{"formula": "SrPb2S3 (strontium lead sulfide)", "sg": "Immm, No. 71", "xc": "r2SCAN+rVV10", "mean Bader charge (Sr) [e]": 1.52, "mean Bader charge (Pb) [e]": 1.05, "mean Bader charge (S) [e]": -1.21}
{"formula": "La5Si3", "sg": "I4/mcm", "xc": "r²SCAN", "mean Bader charge (La) [e]": 1.09, "mean Bader charge (Si) [e]": -1.81}
{"formula": "LaMgAl3", "sg": "I-4m2", "xc": "r²SCAN", "mean Bader charge (La) [e]": 1.32, "mean Bader charge (Mg) [e]": 1.45, "mean Bader charge (Al) [e]": -0.92}
{"formula": "NbS3 (niobium sulfide)", "sg": "P21/c, No. 14", "xc": "r2SCAN+rVV10", "mean Bader charge (Nb) [e]": 1.75, "mean Bader charge (S) [e]": -0.58}